Benchmark for V2CP MAX phase

Lattice constant c. Calculations give 10.81 Å with DFT (PBEsol) and 10.82 Å with DFT (r2SCAN). Experiment gives 10.9 Å.

Density. Calculations give 5.46 g/cm³ with DFT (r2SCAN), 5.58 g/cm³ with DFT (PBEsol), 5.49 g/cm³ with r2SCAN+rVV10 and 5.41 g/cm³ with DFT (PBE). Measurements give 5.38 g/cm³.

Lattice constant a. Calculations give 3.069 Å with DFT (r2SCAN) and 3.034 Å with DFT (PBEsol). In the lab it is 3.077 Å (H-phase) and 3.08 Å.